Calculated properties

formula & case & theory & remark & result \\
\hline
freestanding Al$_2$O$_3$ thin film with (010) surfaces and 10 cation layers derived from the bulk θ structure (C2/m) & 3 adsorbed H$_2$O per face per 64 Å² surface unit cell, indices based on a 11.8 × 2.9 × 5.6 Å unit cell & r²SCAN+rVV10 & not checked against measurements & mean nearest-neighbor cation–anion distance in cation layer 1 from the surface (two-face average) 1.780 Å; mean nearest-neighbor cation–anion distance in cation layer 2 from the surface (two-face average) 1.852 Å; mean nearest-neighbor cation–anion distance in cation layer 3 from the surface (two-face average) 1.846 Å; mean nearest-neighbor cation–anion distance in cation layer 4 from the surface (two-face average) 1.850 Å; mean nearest-neighbor cation–anion distance in cation layer 5 from the surface (two-face average) 1.849 Å \\
isolated Au(ads) on biaxially strained Mo(110) (ε = −3%, compressive) & - & GGA-PBEsol & not checked against measurements & surface migration energy by the hopping mechanism, easiest direction 0.234 eV \\
a-GaZnO (Ga:Zn = 1:5) & O atom (bonded to 3 Zn at 1.89 to 1.92 Å), quenched structure 6, no defects & r²SCAN with semicore states & such values missed their lab check; a learned potential made the glass & C_Q(¹⁷O) 5.33 MHz \\
orthorhombic Sb$_2$Se$_3$ & bismuth dopant on an antimony site, Wyckoff 4c, CN = 6 (Se), d$_{avg}$ = 2.95 Å & r²SCAN+rVV10 with HSE06 band edges & a charge may not be stable; a further charge may be stable & highest stable charge q 2 e; lowest stable charge state 0.00 e \\